DFT results

crystal	symmetry	theory	result
Ba3RhC4	C2/m	r2SCAN	formation energy per atom -0.22 eV atom⁻¹
BaZnIn3	I4mm, #107	r2SCAN	bandwidth of hyperbolic dispersion 0.00 eV; average interband contribution to Im(ε) in the 800–2500 nm range 22